DFT results

[SevenNet-l3i5 (machine-learned potential)] NbTaTi₃ (110) (space group C2/m, #12), thickness t = 12.8 Å: γ_surf = 1.7 J/m^2
[HSE06] FeNb₂B₂ (space group P4/mbm, #127), neutral iron-site vacancy, 30 atoms per supercell: N(E) within ~0.4 eV of EF = 0.247 states/eV per atom, spin polarization near the Fermi level = -0.97 %, net μ_spin per cell = 11.6 μB, maximum local spin moment = 2.879 μB
[HSE06] AlV₄Se₈ (001) (space group F-43m, #216), thickness t = 5.0 Å (remark: doubtful: it includes the strain energy of another functional's geometry): γ_surf = 0.1 J/m^2
[r2SCAN] ordered Y₂Co₂In₀.₅Ga₀.₅ (space group C2, #5): net spin moment = 0.2 Bohr magnetons per atom
[rVV10] Nb₂NiS₄TeSe (space group P-1, #2): bulk modulus K = 39 GPa
[HSE06] Cs4RuO4 (space group I4/m), (100) surface, 4.3 Å film (remark: not the ground state): calculated Eg = 1.4 eV
[SevenNet-0 (machine-learned potential)] Cs₃As₂Cl₉ (space group P-3m1, #164), cesium-site barium (site 2 of 2), substitution level 1/6: energy of substitution = -2.3 eV
[MS-PBEl] PtRhGe (110) (space group F-43m, #216), thickness t = 4.1 Å (remark: doubtful: it includes the strain energy of another functional's geometry): γ_surf = 1.8 J/m^2